First-principles data

Within r2SCAN shifted to the HSE06 gap, Cu2LuLaO2S2 (P4mm, no. 99) is found to have a RI (long-wavelength limit) of 2.53, an electronic contribution to the dielectric constant of 6.40, a refractive index at 589 nm of 2.70, an optical anisotropy Δn in the long-wavelength limit of 0.114, a 589 nm birefringence of 0.174 and a threshold energy for direct absorption of 1 per micrometer of 2.49 eV.